{"formula": "nitrided SiO2 on the polar faces of 4H-SiC", "case": "Si atom (bonded to 4 O at 1.56 to 1.83 Å; 2.9 Å from the defect's centre; 3.4 Å into the amorphous SiO2 from the interface at the C face (000-1) of 4H-SiC) at an O vacancy (charge +2; 4.3 Å into the amorphous SiO2 from the interface at the C face (000-1) of 4H-SiC) in a stack", "xc": "DFT-HSE06", "remark": "one small model of the interface; atoms move off their sites", "intrinsic-atomic-orbital (IAO) charge of Si (ground state) [e]": 1.86}
{"formula": "simulation model 2 of a non-crystalline SiO2 layer over non-crystalline InGaZnO4", "case": "Si atom (bonded to 3 O at 1.59 to 1.64 Å and 1 F at 1.62 Å; bonded to the added F; 0.5 Å into the amorphous SiO2 from the interface) at an O vacancy with added H and F (charge +2; 0.9 Å into the amorphous InGaZnO4 from the interface) in a stack", "xc": "DFT-HSE06", "remark": "one small model of the interface", "intrinsic-atomic-orbital (IAO) charge of Si (ground state) [e]": 1.84}
{"formula": "structural model 2 of SiO2 on (111)-oriented Si", "case": "Si atom (bonded to 3 O at 1.61 to 1.63 Å and 1 Si at 2.34 Å; 4.0 Å from the defect's centre; 0.6 Å into the amorphous SiO2 from the interface) at a Si dangling bond (backed by three O) (charge 0; spin moment 1 μB; 1.2 Å into the amorphous SiO2 from the interface) in a stack", "xc": "DFT-HSE06", "remark": "one small model of the interface", "intrinsic-atomic-orbital (IAO) charge of Si (ground state) [e]": 1.48}